Calculated properties

formula & space group & system & theory & remark & result \\
\hline
Pt$_{2}$MnZr & P4/mmm & neutral Vac$_{Pt}$ defect, 32-atom cell & r2SCAN & - & mean outward shift of the defect site's first shell of neighbours -0.014 Å; largest shift of a host atom 0.123 Å \\
Zr$_{4}$Hf$_{4}$C$_{7}$N & Cm & neutral Vac$_{C}$ defect (site 3 of 7), 48-atom cell & r2SCAN & - & mean outward shift of the defect site's first shell of neighbours 0.107 Å; largest shift of a host atom 0.126 Å \\
Zn$_{2}$Cd$_{2}$Mg$_{3}$O$_{7}$ & Cm & neutral Cd$_{Zn}$ defect (site 2 of 2), 42-atom cell & r2SCAN & - & mean outward shift of the defect site's first shell of neighbours 0.190 Å; largest shift of a host atom 0.245 Å \\
ZnCd$_{3}$Te$_{4}$ & Pm & neutral Vac$_{Te}$ defect (site 3 of 4), 32-atom cell & r2SCAN & - & mean outward shift of the defect site's first shell of neighbours -0.051 Å; largest shift of a host atom 0.919 Å \\
Ni$_{3}$PtCoFe$_{3}$ & Fmmm & neutral Vac$_{Fe}$ defect (next to 2 Co, 2 Fe, 6 Ni and 2 Pt), 32-atom cell & PBEsol & - & mean outward shift of the defect site's first shell of neighbours -0.029 Å; largest shift of a host atom 0.090 Å \\
NiPtTi$_{2}$Ge$_{2}$ & Pm & neutral Vac$_{Ge}$ defect (site 4 of 8), 48-atom cell & r2SCAN & - & mean outward shift of the defect site's first shell of neighbours 0.010 Å; largest shift of a host atom 0.058 Å \\
Zn$_{2}$MgTe$_{3}$ & Cmc2$_{1}$ & neutral Mg$_{Zn}$ defect (site 1 of 2), 24-atom cell & HSE06 & - & mean outward shift of the defect site's first shell of neighbours 0.089 Å; largest shift of a host atom 0.114 Å \\
Al$_{10}$CuAgMo$_{4}$ & Pmmm & neutral Al$_{Mo}$ defect (site 1 of 3), 32-atom cell & r2SCAN & - & mean outward shift of the defect site's first shell of neighbours 0.044 Å; largest shift of a host atom 0.150 Å \\
W$_{5}$Nb$_{2}$Ta$_{3}$ & P2/m & neutral W$_{Ta}$ defect (next to 1 Nb, 3 Ta and 4 W), 40-atom cell & r2SCAN & - & mean outward shift of the defect site's first shell of neighbours -0.022 Å; largest shift of a host atom 0.029 Å \\
MoW$_{3}$S$_{3}$Se$_{5}$ & P3m1 & neutral Vac$_{S}$ defect (site 3 of 3), 36-atom cell & r2SCAN+D3(BJ) & - & mean outward shift of the defect site's first shell of neighbours -0.023 Å; largest shift of a host atom 0.061 Å \\
SnCu$_{2}$Au$_{2}$ & P4/mbm & neutral Vac$_{Au}$ defect, 30-atom cell & r2SCAN & - & mean outward shift of the defect site's first shell of neighbours 0.056 Å; largest shift of a host atom 0.240 Å \\
Sn$_{6}$Sb$_{2}$TeSe$_{3}$ & P-1 & neutral Vac$_{Sn}$ defect (next to 3 Sb and 3 Se), 36-atom cell & r2SCAN & doubtful: the cells may differ in a second way, such as a distortion that only some of them made, so their differences needn't come from the stated change & mean outward shift of the defect site's first shell of neighbours 0.128 Å; largest shift of a host atom 0.438 Å \\
CoPtGe2 & P21/m & neutral Ge vacancy (6-fold site), 32-atom cell & r2SCAN & - & mean outward shift of the defect site's first shell of neighbours 0.020 Å; largest shift of a host atom 0.123 Å \\
Ta$_{2}$ThO$_{7}$ & P-1 & neutral Vac$_{Th}$ defect, 40-atom cell & r2SCAN & - & mean outward shift of the defect site's first shell of neighbours 0.195 Å; largest shift of a host atom 0.387 Å \\
Co3Al3Si & R-3m & neutral Si vacancy, 28-atom cell & r2SCAN & - & mean outward shift of the defect site's first shell of neighbours 0.075 Å; largest shift of a host atom 0.075 Å \\
NaK$_{2}$I$_{3}$ & Immm & neutral Vac$_{Na}$ defect, 30-atom cell & r2SCAN & - & mean outward shift of the defect site's first shell of neighbours 0.224 Å; largest shift of a host atom 0.372 Å \\
NbTaTi$_{2}$C$_{3}$ & R3m & neutral Ti$_{Ta}$ defect, 28-atom cell & r2SCAN & - & mean outward shift of the defect site's first shell of neighbours -0.014 Å; largest shift of a host atom 0.022 Å \\
silicon & P222$_{1}$ & neutral Vac$_{Si}$ defect (site 3 of 7), 72-atom cell & HSE06 & - & mean outward shift of the defect site's first shell of neighbours -0.205 Å; largest shift of a host atom 0.486 Å \\
Ba$_{3}$Se$_{2}$Po & P-3m1 & neutral Vac$_{Ba}$ defect (next to 6 Se), 24-atom cell & r2SCAN & - & mean outward shift of the defect site's first shell of neighbours 0.155 Å; largest shift of a host atom 0.210 Å \\
Al$_{4}$CuNi$_{3}$ & Im-3m & neutral Al$_{Cu}$ defect, 32-atom cell & r2SCAN & - & mean outward shift of the defect site's first shell of neighbours 0.070 Å; largest shift of a host atom 0.070 Å \\
GeSi$_{2}$ & P6$_{3}$/mmc & neutral Vac$_{Ge}$ defect, 36-atom cell & r2SCAN & - & mean outward shift of the defect site's first shell of neighbours -0.311 Å; largest shift of a host atom 0.414 Å \\
Cu$_{3}$Pd$_{13}$ & Amm2 & neutral Vac$_{Cu}$ defect (next to 1 Cu and 11 Pd), 32-atom cell & r2SCAN & - & mean outward shift of the defect site's first shell of neighbours -0.017 Å; largest shift of a host atom 0.033 Å \\
Au4AgZn2Al & R-3m & neutral Au-on-Zn antisite, 32-atom cell & r2SCAN & doubtful: a label or description may not fit the structure that was computed & mean outward shift of the defect site's first shell of neighbours 0.035 Å \\
SrFrF$_{3}$ & Pm-3m & neutral Vac$_{Sr}$ defect, 35-atom cell & r2SCAN & - & mean outward shift of the defect site's first shell of neighbours 0.131 Å; largest shift of a host atom 0.460 Å \\
SnCd$_{2}$Pb$_{2}$Se$_{5}$ & C2/m & neutral Vac$_{Cd}$ defect, 30-atom cell & r2SCAN & - & mean outward shift of the defect site's first shell of neighbours 0.144 Å; largest shift of a host atom 0.319 Å \\
FeLaCa$_{2}$O$_{6}$ & R-3 & neutral Ca$_{La}$ defect, 40-atom cell & r2SCAN & not the ground state & mean outward shift of the defect site's first shell of neighbours -0.036 Å; largest shift of a host atom 0.100 Å \\
Ta4InC2As & P-6m2 & neutral In vacancy, 32-atom cell & r2SCAN & - & mean outward shift of the defect site's first shell of neighbours -0.007 Å; largest shift of a host atom 0.062 Å \\
NbTi$_{3}$Zr$_{2}$N$_{6}$ & P3m1 & neutral Nb$_{Ti}$ defect (site 3 of 3), 48-atom cell & r2SCAN & - & mean outward shift of the defect site's first shell of neighbours 0.045 Å \\
BiIn$_{5}$ & R32 & neutral In$_{Bi}$ defect, 24-atom cell & PBEsol & - & mean outward shift of the defect site's first shell of neighbours -0.032 Å; largest shift of a host atom 0.058 Å \\
TiAg$_{2}$MgSe$_{4}$ & I-4 & neutral Ag$_{Ti}$ defect, 32-atom cell & r2SCAN & - & mean outward shift of the defect site's first shell of neighbours 0.136 Å; largest shift of a host atom 0.157 Å \\
Ta2Mo2CN3 & P3m1 & neutral Ta-on-Mo antisite (next to 3 C and 3 N), 32-atom cell & r2SCAN & - & mean outward shift of the defect site's first shell of neighbours 0.010 Å \\
Zn$_{3}$Cd$_{5}$Se$_{2}$Te$_{6}$ & R3m & neutral Vac$_{Cd}$ defect (site 4 of 5), 48-atom cell & r2SCAN & - & mean outward shift of the defect site's first shell of neighbours -0.289 Å; largest shift of a host atom 0.320 Å \\